With PBEsol, we obtain for KRb3Br4F4 (Amm2) an E_f of -1.89 eV atom⁻¹.
With vdW-DF-cx, we obtain for YLaRbKTe4 (P2/m) an E_f of -1.51 eV atom⁻¹.
With WC, we obtain for lithium azide (LiN3) (C2/m) (remark: doubtful: it includes the strain energy of another functional's geometry) an E_f of -0.17 eV atom⁻¹. As measured, LiN3 (C2/m) has a formation enthalpy of 10.8 kJ/mol (298 K).
With MS0, we obtain for PtPdSr2 (R3m) an E_f of -0.59 eV atom⁻¹.
Calculations on NiAlP (P-6m2) with PBEsol yield an E_f of -0.36 eV atom⁻¹.
With r2SCAN, we obtain for Ag2CuRbTeSe (Cm) an E_f of -0.45 eV atom⁻¹.
Calculations on GaNi2Ge (P63/mmc) with LDA (remark: doubtful: it includes the strain energy of another functional's geometry) yield an E_f of -0.31 eV atom⁻¹.
Calculations on Al3In2P5 (I-4m2) with PET-MAD-S 1.6 (machine-learned potential) yield an E_f of -0.57 eV atom⁻¹.
Calculations on PdCu2In (P4/mmm) with r2SCAN yield an E_f of -0.21 eV atom⁻¹.
With HSE06, we obtain for bismuth indate (BiInO3) (Pmc21) an E_f of -1.30 eV atom⁻¹.
With PET-OMat-S (machine-learned potential), we obtain for In2ZnCd3 (P4/mmm) (remark: doubtful: it relaxed to a cell whose proportions differ from the given one's by over 8%) an E_f of 0.05 eV atom⁻¹.
With r2SCAN+D3(BJ)-ATM, we obtain for Au2IrIn3 (P4/mmm) an E_f of -0.11 eV atom⁻¹.
Calculations on La2Rh2Sb (Immm) with optB88-vdW yield an E_f of -0.93 eV atom⁻¹.
With PET-MAD-S 1.6 (machine-learned potential), we obtain for Zn2PdTi (F-43m) an E_f of -0.43 eV atom⁻¹.
With revTPSS, we obtain for ZnSr3N2O (P4/mmm) an E_f of -1.19 eV atom⁻¹.
With LDA, we obtain for GeBi4STe6 (P-3m1) an E_f of -0.24 eV atom⁻¹.